DFT results

Compound, System, Theory, Remark, Result
amorphous InGaZnO4, "O atom (bonded to 2 Ga and 1 Zn; 3.07 Å from the defect) at an O vacancy holding two H (charge +2; as one H on metal and a hydroxyl; the missing O was bonded to 1 Ga and 3 Zn; nearest metals Zn at 1.8 Å, Zn at 1.9 Å, Zn at 2.7 Å, Ga at 3.1 Å and In at 3.4 Å)", r2SCAN, "such values missed their lab check; a learned potential made the glass; the sign means little, as η is near 1", quadrupole coupling C_Q of ¹⁷O 4.51 MHz; field-gradient asymmetry η 0.95
CH₃-terminated amorphous SiO₂ (4.1 Si-CH₃ nm⁻²), "C atom (in a molecule with no bond to the surface; bonded to H, C and N; 1.4 Å below the adsorbate-free surface's top heavy atom) of intact adsorbed imidazole, coverage 0.69 × 10¹⁴ cm⁻²", r²SCAN+rVV10, "one small patch, and a learned potential made the glass", bond length C-H 1.08 Å; bond length C-C 1.37 Å; bond length C-N 1.37 Å